First-principles data

1. gaseous benzotriazole: binary-encounter-Bethe (BEB) theory on Hartree-Fock orbitals with an ωB97M-V threshold (remark: not checked against measurements) total electron-impact ionization cross section at 70 eV 16.1 Å², total electron-impact ionization cross section at 100 eV 15.9 Å², total electron-impact ionization cross section at 200 eV 12.9 Å², total electron-impact ionization cross section at 500 eV 7.75 Å², total electron-impact ionization cross section at 1000 eV 4.74 Å²
2. gaseous MoCl4(NCMe), name: (acetonitrile)tetrachloromolybdenum: binary-encounter-Bethe (BEB) theory on Hartree-Fock orbitals with an ωB97M-V threshold (remark: not checked against measurements; Hartree-Fock's electronic state may differ from DFT's) total electron-impact ionization cross section at 70 eV 22.5 Å², total electron-impact ionization cross section at 100 eV 21.9 Å², total electron-impact ionization cross section at 200 eV 17.3 Å², total electron-impact ionization cross section at 500 eV 10.1 Å², total electron-impact ionization cross section at 1000 eV 6.10 Å²